First-principles data

| compound | symmetry | measured | method | computed electronic band gap [eV] |
|---|---|---|---|---|
| stannous bromide (SnBr2) | Pnma | band gap 3.4 eV | HSE06 | 3.1 |
| GaAlN2 | P3m1 | - | HSE06 | 4.2 |
| Li2SrHfF8 | I-4 | - | HSE06 | 9.5 |
| HgGeSe3 | C222 | - | HSE06 | 1.4 |